Calculated properties

DFT (r2SCAN) predicts that hcp Cd in P63/mmc (at 6 GPa) has a density of states within about 0.2 eV of the Fermi energy of 0.185 states/eV per atom and a mean carrier speed at the Fermi energy of 14.92 10⁵ m/s.
DFT-PBE gives rock-salt titanium mononitride (ε_[001] = -1.5%, uniaxial) a density of states within about 0.2 eV of the Fermi energy of 0.421 states/eV per atom, a mean carrier speed at the Fermi energy of 7.048 10⁵ m/s, an E_strain of 3.687 meV per atom and a uniaxial stress (+ tensile, − compressive) of -8.702 GPa.
SevenNet-l3i5 (machine-learned potential) predicts that ordered Hf0.5Zr0.25Ti0.25S2 in I-4, No. 82 (remark: without LO-TO splitting) has a highest optical phonon frequency at Γ of 379 cm⁻¹.
DFT (LDA) predicts that tantalum niobium carbide (TaNb2C3) in Immm, No. 71 (remark: without LO-TO splitting) has a highest optical phonon frequency at Γ of 652 cm⁻¹.
DFT-PBE gives cobalt nickel silicide (Co3NiSi8) in Cmmm, No. 65 (under 8 GPa) a volume of 12 Å^3/atom.
DFT-PBEsol predicts that CaB2SnO6 in R-3 (at 12 GPa) has an electron band mass of 0.74 m_e.
DFT-PBE predicts that zirconium niobium carbide (ZrNb3C4) in R-3m, No. 166 ((0001) plane strained biaxially by -1.5%) has a calculated band-gap energy of 0.0 eV.
DFT-PBEsol predicts that ruthenium cobalt silicide (RuCoSi4) in R-3m, No. 166 (under 8 GPa) has a volume of 13 Å^3/atom.
rSCAN gives ScTaV2Re2 intermetallic in Imm2, No. 44 (under 4 GPa) a density of states within about 0.2 eV of the Fermi energy of 0.388 states/eV per atom.
LDA (VWN) predicts that magnesium antimonide (Mg2Sb) in I4/mmm, No. 139 has a density of states within about 0.2 eV of the Fermi energy of 0.291 states/eV per atom.
MACE-MPA-0+D3(BJ) (machine-learned potential) gives Rb3AuO2 in R-3c a formation energy from the elements of -1.1 eV atom⁻¹.
DFT-PBEsol gives CdZnW2O8 in P2 (+1.6% biaxial strain in the (100) plane, other dimensions held) a mean NN distance of 1.892 angstrom, a minimum distance from Cd to its nearest neighbors of 2.217 angstrom and a maximum first-shell Cd–neighbour separation r_max of 2.365 angstrom.